Computed values

Within DFT-PBEsol, orthorhombic Co₂Pd₂Cu₃ (Imm2) (uniaxially strained by +2% along [100]) is found to have a longest Pd bond length in the first coordination shell of 2.667 Å and a ⟨ε_⊥⟩ of -0.672 %.

Within rev-vdW-DF2, trigonal ZrMo₂Se₈ (P3̄m1) is found to have a lowest optical-branch frequency at the BZ center (negative for an imaginary mode) of -30.11 1/cm.

orthorhombic Mo₂RhPt (Cmmm) was studied in rev-vdW-DF2, where its near-Fermi-level density of states (DOS, window half-width ≈ 0.2 eV) equals 0.762 states/eV per atom and its mean Fermi velocity ⟨v_F⟩ equals 4.529 10⁵ m/s.

trigonal Mn₂FePtNi₂ (P3m1) was studied in DFT (LDA), where its net spin moment equals 1.8 μB per atom.

trigonal Ti₅Cu₃Al₂ (P3m1) was studied in EAM (force field), where its incompressibility equals 90 GPa.

cubic V₆PdGa (Pm3̄) was studied in LAK (remark: doubtful: it includes the strain energy of another functional's geometry), where its formation enthalpy equals -0.1 eV atom⁻¹.

trigonal stannous chloride (P3̄m1) was studied in SevenNet-l3i5 (machine-learned potential) (remark: doubtful: it includes the strain energy of another functional's geometry), where its energy difference ΔE with respect to the Pnma phase equals 19.09 meV per atom.

orthorhombic Cu₂Au₂In₃Sn (Pmm2) was studied in MACE-MPA-0 (machine-learned potential), where its average volume per atom equals 20 Å3/atom.

Within optB88-vdW, tetragonal CoCu₃Al₄ (P4/mmm) (remark: doubtful: it includes the strain energy of another functional's geometry) is found to have a formation enthalpy of -0.3 eV atom⁻¹.

tetragonal LaNd₂SnO (P4/mmm) ((001) in-plane biaxial strain of +2%) was studied in DFT-PBEsol, where its ⟨σ_∥⟩ (tension positive) equals 2.783 GPa.

trigonal Cu₂Ag₇ (P3̄1m) (pressurized to 3 GPa) was studied in r2SCAN+D4, where its near-Fermi-level density of states (DOS, window half-width ≈ 0.2 eV) equals 0.225 states/eV per atom.

tetragonal CrAu₃ (I4/mmm) was studied in DFT-PBEsol, where its average volume per atom equals 16 Å3/atom.

Within HSE12, tetragonal Ag₈Ni (I4/mmm) ((001) in-plane biaxial strain of +3%) is found to have a theoretical electronic band gap of 0.0 eV.

orthorhombic LiMgLa₂Ru₂Si₄ (C222) (biaxially strained by +3% in the (001) plane, cell otherwise fixed) was studied in DFT-PBEsol, where its near-Fermi-level density of states (DOS, window half-width ≈ 0.2 eV) equals 0.795 states/eV per atom, its E(ε) − E(0) equals 23.43 meV per atom and its ⟨σ_∥⟩ (tension positive) equals 6.452 GPa.

monoclinic C₆N₆S₃ (P2₁/m) was studied in rVV10 (remark: doubtful), where its harmonic mean of the directional hole effective masses equals 3.059 mₑ.

Ti (R-3m) (+1.6% uniaxial strain along [1-100], other dimensions held) was studied in TM, where its near-Fermi-level density of states (DOS, window half-width ≈ 0.2 eV) equals 1.219 states/eV per atom and its mean Fermi velocity ⟨v_F⟩ equals 2.739 10⁵ m/s.

Within DFT-HSE06, M'-lutetium tantalate (P2/c) ((010) in-plane biaxial strain of -1.5%) is found to have a theoretical electronic band gap of 5.7 eV.

tetragonal BaMg₂LaNi (P4/mmm) was studied in DFT-HSE06, where its near-Fermi-level density of states (DOS, window half-width ≈ 0.2 eV) equals 0.410 states/eV per atom.

Within DFT-r2SCAN, AgAlSiTe4 (I-4) (+2.4% uniaxial strain along [001], other dimensions held) is found to have a harmonic mean of the directional hole effective masses of 0.346 mₑ, an E(ε) − E(0) of 2.586 meV per atom and a uniaxial tensile stress (negative in compression) of 1.121 GPa.

HgO (P3221) (-1% uniaxial strain along [11-20]) was studied in r2SCAN+D3(BJ), where its E(ε) − E(0) equals 0.293 meV per atom and its uniaxial tensile stress (negative in compression) equals -0.437 GPa.

Within GW (G₀W₀@r2SCAN), orthorhombic Ca₂CdPBi (Cmc2₁) (-2.25% [100] uniaxial strain, lateral dimensions fixed) is found to have a theoretical minimum vertical band gap of 0.939 eV.

trigonal InGa₅P₂Sb₄ (P3m1) ((0001) in-plane biaxial strain of -1.5%) was studied in DFT-r2SCAN, where its average volume per atom equals 26 Å3/atom.

TaV2Rh3Ni6 (C2/m) (+4.5% biaxial strain in the (100) plane, other dimensions held) was studied in r2SCAN+SOC, where its near-Fermi-level density of states (DOS, window half-width ≈ 0.4 eV) equals 0.985 states/eV per atom.

tetragonal MnRu₅Ga₄ (P4/mmm) (in the unit cell of MnCo₅Ga₄) was studied in MACE-MPA-0 (machine-learned potential), where its arithmetic mean of the Voigt and Reuss shear moduli equals 155.2 GPa, its VRH Young's modulus equals 412.2 GPa, its C11 equals 540.2 GPa, its C12 equals 324.3 GPa, its C13 equals 322.6 GPa and its C33 equals 575.2 GPa.